{"formula": "solid SnF4", "sg": "I4/mmm", "case": "etch reaction SnF4(s) + CH3SH(g) → SnF3(SCH3)(g) + HF(g)", "xc": "HSE06-D3(BJ)//r²SCAN+rVV10", "remark": "only r2SCAN+rVV10 has a lab check's verdict", "overall ΔE per removed atom [eV]": 1.29}
{"formula": "F-terminated m-HfO2(-111) (18.3 F nm⁻²)", "case": "reaction Hf* + 4 F* + 2 Si(CH3)3(OCH3)(g) → Hf vacancy + HfF2(OCH3)2(g) + 2 SiF(CH3)3(g) at a top Hf atom (originally bonded to 6 F; already out on the surface, 6.3 Å from its lattice site), restructured surface, 1.31 nm² supercell", "xc": "rev-vdW-DF2//r²SCAN+rVV10", "remark": "r2SCAN+rVV10 missed its lab check on which materials etch; the surface has many rebuilt forms, and lower ones may exist; the surface is metastable, as it has a lower form", "overall ΔE per removed atom [eV]": 1.76}
{"formula": "α-AlF3(01-12) at its sixfold-coordinated site", "case": "reaction Al* + 3 F* + HNMe2(g) → Al vacancy + AlF2(NMe2)(g) + HF(g) at a top Al atom (originally bonded to 6 F), in-plane supercell area: 1.92 nm2", "xc": "RPBE//r²SCAN+rVV10", "remark": "r2SCAN+rVV10 missed its lab check on which materials etch", "overall ΔE per removed atom [eV]": 4.24}
{"formula": "fivefold site of ScF3(100)", "case": "reaction Sc* + 3 F* + 2 NH3(g) → Sc vacancy + ScF(NH2)2(g) + 2 HF(g) at a top Sc atom (originally bonded to 5 F), in-plane supercell area: 1.62 nm2", "xc": "ωB97M-V//r²SCAN+rVV10", "remark": "r2SCAN+rVV10 missed its lab check on which materials etch; includes a rearrangement of the surface; the vacancy's form may be peculiar to r2SCAN+rVV10", "overall ΔE per removed atom [eV]": 8.06}
{"formula": "solid LaCl3", "sg": "P63/m", "case": "etch reaction LaCl3(s) + 3 H2O(g) → La(OH)3(g) + 3 HCl(g)", "xc": "HSE06-D3(BJ)//r²SCAN+rVV10", "remark": "only r2SCAN+rVV10 has a lab check's verdict", "overall ΔE per removed atom [eV]": 5.80}
{"formula": "amorphous ZrF4", "case": "reaction Zr* + 4 F* + 3 SiH4(g) → Zr vacancy + ZrH3F(g) + 3 SiH3F(g) at a top Zr atom (originally bonded to 6 F), 1.39 nm² cell", "xc": "HSE06-D3(BJ)//r²SCAN+rVV10", "remark": "r2SCAN+rVV10 missed its lab check on which materials etch; one site of one small amorphous model", "overall ΔE per removed atom [eV]": 6.28}
{"formula": "HfF4(100) slab with one more HfF4 unit", "case": "reaction Hf* + 4 F* + 3 HCOOH(g) → HfF(HCOO)3(g) + 3 HF(g) at the added Hf atom (originally bonded to 6 F), in-plane supercell area: 1.52 nm2", "xc": "r²SCAN+rVV10", "remark": "this method missed its lab check on which materials etch", "overall ΔE per removed atom [eV]": 2.49}